r2SCAN+rVV10 predicts that the (11-20) surface plane of MgCdS<sub>2</sub> (P3m1, No. 156) (slab thickness = 8.1 Å) has a surface energy of 0.62 J/m^2.

DFT (PBEsol) predicts that the (110) surface plane of Ru<sub>2</sub>PtNi (Pmmm, No. 47) (slab thickness = 4.3 Å) has a surface energy of 2.22 J/m^2.

DFT-LDA predicts that the (010) surface plane of Zn<sub>2</sub>HfSnO<sub>6</sub> (P2<sub>1</sub>/c, No. 14) (slab thickness = 5.4 Å) (remark: doubtful: it includes the strain energy of another functional's geometry) has a surface energy of 1.61 J/m^2.

DFT (PBE) gives the (11-20) surface plane of PbGeCSi (R3m, No. 160) (slab thickness = 3.9 Å) a surface energy of 0.71 J/m^2.

PET-OMat-S (machine-learned potential) predicts that the (010) surface plane of TiPdSi<sub>2</sub> (Pmc2<sub>1</sub>, No. 26) (slab thickness = 9.5 Å) has a surface energy of 1.28 J/m^2.

EAM (force field) predicts that the (010) surface of TiWAl6 (C2/m) (7.6 Å film) has a surface energy of 1.06 J/m^2.

MACE-MPA-0 (machine-learned potential) gives the (001) surface plane of monoclinic GaAlO<sub>3</sub> (slab thickness = 22.2 Å) a surface energy of 1.05 J/m^2.

PET-MAD-S 1.6 (machine-learned potential) predicts that the (110) surface plane of zinc-blende aluminum arsenide (F-43m, No. 216) (slab thickness = 6.1 Å) has a surface energy of 0.89 J/m^2.